Calculations on Co2NiAl3 [Cmmm] with DFT (r2SCAN) yield a density of electronic states g(E) within roughly 0.4 eV on either side of the Fermi level of 0.336 states/eV per atom, a degree of spin polarisation around EF of 37.73 %, a Voigt–Reuss–Hill shear modulus of 111.0 GPa, an E_VRH of 275.7 GPa, a largest single-site spin moment (m_max) of 0.760 μ_B and a νH of 0.242.

With DFT-PBEsol, we obtain for tetragonal Ba4MgIn [P4/mmm] a density of electronic states g(E) within roughly 0.4 eV on either side of the Fermi level of 1.054 states/eV per atom.

With DFT-PBEsol, we obtain for monoclinic Y3TiFe8 [Cm] (remark: doubtful) a density of electronic states g(E) within roughly 0.4 eV on either side of the Fermi level of 0.917 states/eV per atom, a degree of spin polarisation around EF of -9.98 % and a largest single-site spin moment (m_max) of 1.826 μ_B.

With DFT-PBEsol, we obtain for Mo2P3 [Amm2] a density of electronic states g(E) within roughly 0.4 eV on either side of the Fermi level of 0.222 states/eV per atom.

With DFT (r2SCAN), we obtain for HfZr3N [Pm-3m] a density of electronic states g(E) within roughly 0.4 eV on either side of the Fermi level of 0.811 states/eV per atom.

Calculations on rhombohedral NiSe [R-3m] with MGGAC yield a density of electronic states g(E) within roughly 0.4 eV on either side of the Fermi level of 0.762 states/eV per atom.

With DFT-PBEsol, we obtain for Sb substituting for Si (site 2 of 3) in Ca2Pt3PdSi4 [C222] (1 in 12) a density of electronic states g(E) within roughly 0.4 eV on either side of the Fermi level of 0.441 states/eV per atom.

Calculations on NbRhCu4 [F-43m] with r²SCAN-L yield a density of electronic states g(E) within roughly 0.4 eV on either side of the Fermi level of 0.412 states/eV per atom.

With DFT-PBEsol, we obtain for tantalum replacing zirconium (Ta_{Zr}) (14-fold site) in tetragonal Zr3Pt5 [P4/mmm] (1 in 12) a density of electronic states g(E) within roughly 0.4 eV on either side of the Fermi level of 0.476 states/eV per atom.

With hybrid DFT (HSE06), we obtain for triclinic La3Ag3In [P-1] a density of electronic states g(E) within roughly 0.4 eV on either side of the Fermi level of 0.844 states/eV per atom.

With TM, we obtain for monoclinic HfSeTe [C2/m] a density of electronic states g(E) within roughly 0.4 eV on either side of the Fermi level of 0.154 states/eV per atom.

Calculations on a neutral interstitial hydrogen atom (H_{i}) in rhombohedral La3Y5S8 [R-3m] (32-atom cell) with OFR2 yield a density of electronic states g(E) within roughly 0.4 eV on either side of the Fermi level of 0.477 states/eV per atom.

With DFT (r2SCAN), we obtain for orthorhombic La5Ni2Sb [Fmmm] a density of electronic states g(E) within roughly 0.4 eV on either side of the Fermi level of 1.115 states/eV per atom.

Calculations on molybdenum replacing titanium (Mo_{Ti}) in Ti2GaC MAX phase [P63/mmc] (1 in 16) with DFT (r2SCAN) yield a density of electronic states g(E) within roughly 0.4 eV on either side of the Fermi level of 0.359 states/eV per atom.

Calculations on silver replacing platinum (Ag_{Pt}) in rhombohedral Pt2PdSi4 [R-3m] (1 in 8) with optB86b-vdW yield a density of electronic states g(E) within roughly 0.4 eV on either side of the Fermi level of 0.325 states/eV per atom.

With r²SCAN+D3(BJ), we obtain for monoclinic La8PtAu2 [C2/m] a density of electronic states g(E) within roughly 0.4 eV on either side of the Fermi level of 0.957 states/eV per atom.

Calculations on V3Se2 [I4/mmm] with vdW-DF3-opt2 yield a density of electronic states g(E) within roughly 0.4 eV on either side of the Fermi level of 0.763 states/eV per atom.

With DFT (r2SCAN), we obtain for neutral copper on the tantalum site (Cu_{Ta}) (8-fold site) in orthorhombic Ta3Ru4Cu [Pmmm] (32-atom cell) a density of electronic states g(E) within roughly 0.4 eV on either side of the Fermi level of 0.459 states/eV per atom.

With AM05, we obtain for As substituting for N in Ba6PdN [R-3] (1 in 4) a density of electronic states g(E) within roughly 0.4 eV on either side of the Fermi level of 0.859 states/eV per atom.

Calculations on boron replacing carbon (B_{C}) (site 2 of 4) in rhombohedral Ta2Nb4MoC7 [R-3m] (4.76% B) with r²SCAN+SOC yield a density of electronic states g(E) within roughly 0.4 eV on either side of the Fermi level of 0.375 states/eV per atom.

Calculations on rhombohedral Ta14AuS2 [R-3] with DFT (LDA) yield a density of electronic states g(E) within roughly 0.4 eV on either side of the Fermi level of 0.704 states/eV per atom.

With BLYP, we obtain for orthorhombic HfRh3In2 [Cmmm] a density of electronic states g(E) within roughly 0.4 eV on either side of the Fermi level of 0.489 states/eV per atom.

With hybrid DFT (HSE06), we obtain for lithium replacing iron (Li_{Fe}) in L12 Fe3Ge (1 in 24) a density of electronic states g(E) within roughly 0.4 eV on either side of the Fermi level of 0.319 states/eV per atom, a degree of spin polarisation around EF of -36.05 %, a M_tot per cell of 65.47 μ_B and a largest single-site spin moment (m_max) of 3.066 μ_B.

Calculations on a neutral Co-on-Pt antisite in CrCoPt2 [P4/mmm] (32-atom cell) with DFT-PBEsol (remark: doubtful) yield a density of electronic states g(E) within roughly 0.4 eV on either side of the Fermi level of 1.065 states/eV per atom, a degree of spin polarisation around EF of 77.82 %, a M_tot per cell of 7.873 μ_B and a largest single-site spin moment (m_max) of 2.635 μ_B.